compound  space group  system  functional  density of states within about 0.4 eV of the Fermi level [states/eV per atom]
tetragonal Al8 Ni1  I4/mmm  -  r²SCAN  0.411
SrAuZn2Sn  I4mm  neutral Au vacancy, 25-atom cell  vdW-DF-cx  0.388
tetragonal In1 Ir1 Rh1 Ti1  I-4m2  -  LDA  0.390
Ti2Hf2MoC5  R-3m  neutral C vacancy (next to 3 Hf and 3 Mo), 40-atom cell  HSE06  0.184